compound & case & theory & isotropic hyperfine parameter a for ¹⁷O [MHz] & ¹⁷O dipolar hyperfine coupling T (A∥ = a$_{iso}$ + 2T) [MHz] & ¹⁷O quadrupole coupling constant [MHz] & asymmetry of the EFG tensor & atomic spin population (Voronoi partitioning) [electrons] & s-orbital spin population in the atom's PAW sphere [electrons] \\
\hline
monoclinic hafnium(IV) oxide & Lu$_{Hf}$–Cu$_{i}$ pair, charge +1, spin 1/2, about C1 symmetry, nucleus: O with 1 Cu at 1.90 Å, 2 Hf at 2.13 to 2.15 Å and 1 Lu at 2.28 Å, 1.9 Å from the atom with the most spin & HSE06 & -30.9 & -16.5 & -3.81 & 0.89 & 0.090 & 0.004 \\